Crystal  System  Functional  Remark  Result
platinum (111) coating on tungsten disilicide (001) (molybdenum disilicide type)  -  r2SCAN+rVV10  this method failed its lab check  ideal work of separation 4.88 J m⁻²; W_adh (upper limit 2 × metal surface energy) 4.20 J m⁻²; contact angle 0 °
BaSn0.75Ge0.25O3/Sr0.5Ca0.5HfO3 heterojunction, (001) orientation, at the in-plane lattice constant of KTaO3  -  a dielectric-dependent hybrid + spin-orbit coupling  -  VBO (first layer − the second layer) 0.005 eV; computed energy gap of the first layer 2.971 eV; computed energy gap of the second layer 6.439 eV
C in place of Si at the interface of NiSi(100) on Si(111)  1.3×10¹⁴ per cm²  hybrid DFT (HSE06)  another sort of site lies lower; the contact is strongly strained; an idealized interface; the same calculation in r2SCAN failed its lab check  segregation energy relative to bulk silicon -0.29 eV; energy to transfer the dopant from the NiSi interior to the interface -2.61 eV; solute partitioning energy from silicon into NiSi 2.32 eV
BeCu/AlGaN2 (0001) interface  -  r2SCAN with HSE06 band edges  this method failed its lab check  electron barrier height 0.85 eV; hole barrier height 3.33 eV
MoSeTe/PtSTe van der Waals heterostructure  -  r2SCAN+rVV10  -  E_bind 15.69 meV/Å^2; interlayer distance 3.932 Å; interfacial dipole shift -0.079 eV
tetragonal Ga2AsP (001) [zincblende (100)] on top of cubic zinc sulfide (100), lattice match 2  -  r2SCAN+rVV10  not checked against measurements  VBO (film − the substrate) 0.87 eV; CBO (film − the substrate) -0.45 eV
Fm-3m VN(100) on P4/mmm TiAl(110)  -  r2SCAN+rVV10  -  ideal work of separation 3.09 J m⁻²; closest atomic contact across the interface 2.01 Å; ΔΦ (film relative to the substrate) -0.35 eV
bilayer Nb2AgS4  -  r2SCAN+rVV10  this method failed a lab check: work of separation  W_sep 0.40 J m⁻²
film of tetragonal zinc tin arsenide (101) on tetragonal zinc germanium arsenide (101), lattice match 2  -  r2SCAN+rVV10  -  work of separation W_sep 1.68 J m⁻²; minimum atom–atom separation across the interface 2.42 Å; interfacial dipole step Δ_dip -0.06 eV
H as an interstitial at the interface of Al0.5Ga0.5As on GaAs(001)  1.56×10¹⁴ per cm²  hybrid DFT (HSE06)  -  energy of an interstitial in GaAs away from the interface, relative to the main interface site 0.07 eV; E_rel of the interface interstitial vs. the main interface site 0.00 eV; energy of an interstitial in Al0.5Ga0.5As away from the interface, relative to the main interface site -0.07 eV
Ru2Si on ZnS(001)  -  DFT (r2SCAN)  -  areal energy density of the interface 0.79 J m⁻²
MgRh/aluminum nitride (0001) interface  -  r2SCAN with HSE06 band edges  this method failed its lab check  electron barrier height 2.64 eV; hole barrier height 2.97 eV
tetragonal lanthanum oxybromide (001) on top of tetragonal lead chlorofluoride (001)  -  r2SCAN+rVV10 with HSE06 band edges  -  VBO (film − the substrate) 0.55 eV
4H-SiC channel with an a-Lu2Si2O7 dielectric  -  dielectric-dependent PBE0  a learned potential made the glass  computed band-gap energy of the gate insulator 7.420 eV
LuO_x-layered amorphous SiO2/largely crystalline HfO2 stack  -  r2SCAN with HSE06's opening  a learned potential made the glass  computed energy gap of the slab 4.986 eV
Ta3Ag/a-Al2O3 gate stack  -  DFT (r2SCAN)  a learned potential made the glass; this method failed a lab check: effective work function on HfO₂  gate electrode EWF 3.871 eV
Sb in place of Si at the interface of SiO2 on Si(001), model with a dimer  0.84×10¹⁴ per cm²  DFT (r2SCAN)  a nearly equal site gives another shift; an idealized interface; this method failed its lab check  segregation energy relative to bulk silicon -0.14 eV
crystalline hafnium carbide/a-HfSiO4 gate stack, interfacial oxygen 7 nm⁻²  -  r2SCAN with HSE06 band edges  a learned potential made the glass; doubtful  hole barrier height 4.604 eV
amorphous Er0.8Ba0.2O0.85N0.37 on GaN  -  r2SCAN with hybrid band edges  a learned potential made the glass; 4f levels left out  hole barrier height -0.565 eV
rhombohedral aluminum carbide (0001) on top of orthorhombic germanium monosulfide (100)  -  r2SCAN+rVV10 with HSE06 band edges  -  VBO (film − the substrate) 0.14 eV; CBO (film − the substrate) 0.59 eV
Hg0.125Mg0.875S/MgS on GaAs(001)  -  HSE06 + spin-orbit coupling  -  CBO (second layer − the first layer) 0.713 eV; VBO (first layer − the second layer) 0.406 eV; computed energy gap of the first layer 3.415 eV; computed energy gap of the second layer 4.534 eV
tetragonal pentatantalum trisilicide (110)/half-Heusler YNiSb (110) contact  -  r2SCAN+rVV10 with HSE06 band edges  this method failed a lab check: a barrier's change between two metals on one substrate  electron barrier height 0.24 eV; hole barrier height 0.16 eV
Sn on CdZnTe2(001)  -  r2SCAN with HSE06 band edges  this method failed a lab check: a barrier's change between two contacts on one III–V crystal; this method failed a lab check: a barrier's change between two nitrides or other such compounds on Si or Ge  electron barrier height 0.63 eV; hole barrier height 0.85 eV
zirconium digermanide/c-BN (110) interface  -  DFT (r2SCAN)  -  areal energy density of the interface 2.63 J m⁻²